{"formula": "ordered In0.125Al0.875N", "sg": "Cm", "case": "Be-on-Al substitution, an ordered alloy, on the 4b site with 4 N neighbours at a mean 1.89 Å", "xc": "hybrid DFT (HSE06)", "distance from the Be atom to its nearest neighbour, N (charge 0) [Å]": 1.67, "displacement of the Be atom from the lattice site (charge 0) [Å]": 0.44, "distance from the Be atom to its nearest neighbour, N (charge -1) [Å]": 1.77, "displacement of the Be atom from the lattice site (charge -1) [Å]": 0.04}